an intermediate of the gas-phase ligand exchange IrF6 + In(CH3)3 → Ir(CH3)F5 + In(CH3)2F (quartet, whose only reacting bonds are the old Ir-F and the new In-F) was studied in ωB97X-D3(BJ), where its r_In–F (bond formed during the reaction) equals 2.26 Å and its Mayer bond index of the In-F bond that the reaction creates equals 0.26.